{"compound": "wurtzite ZnO alloyed with Na and Y at 8.33% and 8.33% of the cation sites, respectively", "system": "0 GPa, Zn40Na4Y4O48 quasirandom supercell, single configuration, one polar domain", "method": "r2SCAN", "remark": "not checked against measurements", "elastic constant C11 [GPa]": 176, "elastic constant C12 [GPa]": 111, "elastic constant C13 [GPa]": 99, "elastic constant C33 [GPa]": 157, "elastic constant C44 [GPa]": 34}
{"compound": "nickel monoaluminide (NiAl)", "space_group": "Pm-3m, cubic", "system": "Fe_Al at the (110) APB, R = 1/2[1-11], after in-plane sliding away from the ideal structure", "method": "r2SCAN", "Bader charge of Fe (on the site nearest the fault plane) [e]": 0.22, "distance from Fe to its nearest atom (on the site nearest the fault plane) [Å]": 2.47, "Bader charge of Fe (far from the fault) [e]": 0.39, "distance from Fe to its nearest atom (far from the fault) [Å]": 2.474, "relaxation volume (far from the fault) [Å³]": -0.5}
{"compound": "the gas-phase reaction Se(SMe)2 → Se(SMe) + SMe", "method": "PBE0-D3(BJ)", "remark": "not checked against measurements", "bond dissociation enthalpy at 298 K [kJ/mol]": 206.1, "reaction entropy at 298 K and 1 bar [J/(mol K)]": 169}
{"compound": "monoclinic HfO2", "space_group": "P21/c", "system": "W on Hf's site, charge -2, spin 1, about C1 symmetry, nucleus: Hf with 7 O at 2.04 to 2.32 Å, 2.87 Å from the atom with the most spin", "method": "HSE06", "remark": "hardly checked against measurements for such a metal; this charge is never the stable one; the isotropic part lacks core polarization", "principal ¹⁷⁷Hf hyperfine value (smallest in size) [MHz]": -17.7, "principal ¹⁷⁷Hf hyperfine value (middle in size) [MHz]": -18.5, "principal ¹⁷⁷Hf hyperfine value (largest in size) [MHz]": -21.5}
{"compound": "combined attack of HF(aq) and H3O⁺(aq) that cleaves the Si–N bond in silicon nitride modeled as the cluster SiF3-NHSiH3", "system": "with 3 extra water molecules treated explicitly, 1 mol L⁻¹ preassembled etchant, via an associative pathway", "method": "r²SCAN-D4/SMD//B3LYP-D4", "remark": "this method missed its lab check; the vibrations don't confirm a saddle", "Gibbs energy of the first transition state relative to the separated reactants (Si-F forms and H transfer, 25 °C) [kJ/mol]": 31.7}
{"compound": "step Al(Me-amd)I2_ads → Al(Me-amd)I_ads + I_ads over Al/Co-terminated CoAl(110)", "system": "Me-amd: N,N'-dimethylacetamidinate", "method": "r²SCAN+rVV10//rev-vdW-DF2", "remark": "the same calculation in rev-vdW-DF2 missed its lab check; the slab's lower magnetic state isn't used", "energy of the transition state relative to the gas-phase reactant [eV]": -3.64}
{"compound": "gas-phase oxidative addition of CH4 to RhCl(CO)2 to form RhH(CH3)Cl(CO)2", "method": "PW6B95-D3(BJ)//ωB97X-D3(BJ)", "remark": "the same calculation in ωB97M-V missed its lab check on transition metals' reaction enthalpies", "reaction enthalpy at 298 K [kJ/mol]": 61.9}
{"compound": "Si28B24N54C8H10 model of amorphous SiBCN with 8 at.% hydrogen", "system": "reaction Si-C + HF → Si-F + H-C of one molecule with one Si-C bond, at one 1.82 Å bond picked for a low transition state, with the attacked Si bonded to 3 N and 1 C, and the leaving C to 1 B and 2 Si at angles of 106° and 133° to the bond, at the transition state", "method": "r²SCAN+rVV10", "remark": "the glass is a bond-switching model; other bonds change too; the attacked bond doesn't fully break", "Bader charge of the attacked Si [e]": 3.05, "Bader charge of the leaving C [e]": -2.39, "Bader charge of the molecule's F [e]": -0.80, "Bader charge of the transferred H [e]": 0.39}
{"compound": "intact In–O bond near the amorphous SiO2/amorphous InGaZnO4 interface", "system": "1.8 Å into the amorphous InGaZnO4 from interface 1, total charge 0, reaction: In-O + H2 → In-H + H-O", "method": "HISS + transition-state theory with a kT/h prefactor", "remark": "one path at one site in one model; not checked against measurements", "log10 of the zero-point-corrected forward rate per second (at 125 °C)": 8.6, "log10 of the zero-point-corrected forward rate per second (at 400 °C)": 10.6}
{"compound": "an isolated pair of neutral Y and Pd atoms", "system": "lowest electronic state found, relative to the separate atoms", "method": "scalar-relativistic LDA", "remark": "not checked against measurements", "interaction energy (0.7 Å apart) [eV]": 878.7, "interaction energy (0.8 Å apart) [eV]": 525.7, "interaction energy (0.9 Å apart) [eV]": 311.7, "interaction energy (1 Å apart) [eV]": 187.0, "interaction energy (1.1 Å apart) [eV]": 113.7, "interaction energy (1.2 Å apart) [eV]": 69.34}
{"compound": "initially bare amorphous InGaZnO4 surface after substitution of 2 Cl for each of 1.7 O atoms per nm²", "system": "surface unit cell of 1.16 nm²", "method": "rev-vdW-DF2//r²SCAN+rVV10", "remark": "one patch of a glass that a learned potential made", "shift of the vacuum level from the unmodified surface (against the potential deep in the slab) [eV]": 0.42}
{"compound": "amorphous multicomponent oxide with In, Ga and Zn cations in a mole ratio of 1:1:2", "system": "Zn atom (neighbours O at 1.97, 1.98 and 2.17 Å; H at 1.53 Å; nearest metal Zn at 2.83 Å; 1.53 Å from the defect) at interstitial H (charge -1; as H on metal; nearest metals Zn at 1.5 Å, In at 2.0 Å, In at 3.3 Å, Zn at 3.6 Å and In at 3.7 Å)", "method": "r2SCAN", "remark": "such values missed their lab check; a learned potential made the glass; usually not the lowest form at this charge; includes a lasting rearrangement of the glass", "quadrupole coupling C_Q of ⁶⁷Zn [MHz]": -35.3, "field-gradient asymmetry η": 0.81}
{"compound": "single K atom on unsupported 1H-phase MoS2 monolayer with one substitutional O at an upper-face S site", "system": "relaxed adsorption configuration, approached from below", "method": "r²SCAN+rVV10", "remark": "this method missed its lab check", "height above the sheet's mid-plane [Å]": -4.05}
{"compound": "O vacancy near the interface of a-Al2O3 on In2O3(001) in the bixbyite (Ia-3) structure", "system": "0.0 Å into the amorphous Al2O3 from interface 2, total charge 0, reaction: the O vacancy + H2 → 2 H on its cations", "method": "RPBE", "remark": "one path at one site in one model; not checked against measurements", "forward barrier [eV]": 0.34, "reverse barrier [eV]": 0.66, "reaction energy (final less initial state) [eV]": -0.32}
{"compound": "polar Pca2₁ ZrO2 containing Mg on 3.12% of cation sites together with compensating O-site vacancies on 1.56% of O sites", "system": "(111) epitaxial film, biaxial strain of -2%, alloy modelled by one Zr31MgO63 SQS, spatially uniform switching where the spacer layers turn polar and the polar layers turn into spacers", "method": "PBEsol", "remark": "not checked against measurements", "switching barrier [meV per formula unit]": 37.6, "energy of the reversed state relative to the start, with the dopants left in place [meV per formula unit]": 27.3, "spontaneous polarization (half the charge switched along c) [μC/cm²]": 53.0}
{"compound": "P at the Rh(111)/TiN(111) coincidence interface with N-terminated TiN", "system": "substitutional at the Rh site under greatest compression, 1.00 nm² per solute, 16:13 supercell matching, rotation 13.9°, in-plane strain in TiN of -0.4% and -0.4%", "method": "r2SCAN", "remark": "not checked against measurements; an idealized interface, with no sites tried inside the TiN", "segregation energy from a substitutional site in bulk Rh (negative if bound) [eV]": -1.01}
{"compound": "gas-phase reaction SiCl3(CH2CH2CH3) + Si(OCH3)(OSiH3)3 → Si(OSiH3)3(OSiCl2(CH2CH2CH3)) + CH3Cl", "system": "second reactant: a molecular model of a methoxy group; surface modeled: silica", "method": "ωB97M-V//ωB97X-D3(BJ)", "remark": "not checked against measurements", "activation enthalpy at 298 K (from separated reactants, singlet path) [kJ/mol]": 220.3}
{"compound": "a-Si3N4 slab terminated by NH2 (4.3 nm⁻²) and NH (4.3 nm⁻²)", "system": "reaction [C7H5O2]* + MoCl5 → Cl* + [C7H5O2]MoCl4 at a full inhibitor layer of benzoic acid (bound by PhCOOH + NH2* → C7H5O2* + NH3; 4.3 per nm²), 1.16 nm² supercell, gas pressure 10 Pa", "method": "transition-state theory on HSE06-D3(BJ)//r²SCAN+rVV10", "remark": "not checked against measurements; from a constrained structure, not a true saddle; its edge-sharing tetrahedra may be unusually reactive; its electronic state is in doubt; one patch of a glass that a learned potential made; the slab has a lower form; with estimated vibrations", "log10 of the rate constant of the reaction from the adsorbed state in s⁻¹ (400 °C)": -20.6}
{"compound": "bond scission of adsorbed CH3OH that gives CH3O* and H* on molybdenum (321)", "method": "harmonic transition-state theory on RPBE//rev-vdW-DF2", "log10 of the forward rate constant in s⁻¹ (200 °C)": 10.3, "log10 of the forward rate constant in s⁻¹ (300 °C)": 10.8, "log10 of the forward rate constant in s⁻¹ (400 °C)": 11.2, "log10 of the backward rate constant in s⁻¹ (300 °C, per site at unit coverages)": -4.9, "log10 of the reaction probability per collision from the gas (300 °C)": -1.9}
{"compound": "hydroxylated monoclinic ZrO2(001), with 7.5 bridging OH per nm²", "system": "etch step *Zr + *OH + HF(g) → *Zr-F + H2O(g) (HF turning OH into H2O), surface unit cell of 1.07 nm²", "method": "ωB97M-V//r²SCAN+rVV10", "remark": "not checked against measurements; a better way to the gas may need less", "overall barrier (largest rise from any state to a later one, desorption included) [eV]": 0.52}
{"compound": "Si40O40N18C10H14 model of amorphous SiOCN with 11 at.% hydrogen", "system": "reaction Si-N + HF → Si-F + H-N of one molecule with one Si-N bond, for a single 1.73 Å bond selected for its low transition-state energy, attacked Si coordinated by 3 O and 1 N, leaving N by 1 H and 2 Si at 116° and 116° to that bond", "method": "rev-vdW-DF2 on r²SCAN+rVV10 geometries", "remark": "barely checked against measurements; the glass is a bond-switching model; probably about 0.2 eV too low, to judge by coupled cluster on molecules; the highest of 2 saddles", "transition-state energy (relative to the free gas and the empty glass) [eV]": -0.09, "activation barrier (from the molecule's lowest state beside the bond) [eV]": 0.66}
{"compound": "tungsten (W)", "space_group": "Im-3m, cubic", "system": "Pt replacing W at the coherent twin interface with (112) twin plane", "method": "RPBE on r²SCAN geometries", "remark": "not checked against measurements", "segregation energy (on the site nearest the fault plane, negative if bound) [eV]": -0.602, "segregation energy (on the lowest site near the fault, negative if bound) [eV]": -0.792}
{"compound": "gas-phase DI channel e⁻ + SnHBr2 → 2e⁻ + SnBr2⁺ + H", "method": "PBE0-D3(BJ)//ωB97X-D3(BJ)", "remark": "not checked against measurements", "thermochemical threshold energy at 0 K [eV]": 10.47}
{"compound": "wurtzite gallium nitride", "system": "In substitutional on Ga", "method": "HSE06", "only stable charge [e]": 0.00}